crystal & case & functional & remark & apparent activation energy relative to the separated reactants [eV] \\
\hline
TiN(111), with a full layer of O in the places of the next N, and H on one O in three & reaction O-H* + Si(nPr)(OMe)3 → O-Si(nPr)(OMe)2* + MeOH (Si(nPr)(OMe)3 = trimethoxy(propyl)silane), 0.93 nm² cell & r2SCAN+rVV10 & this method missed its lab check on barriers & -0.33 \\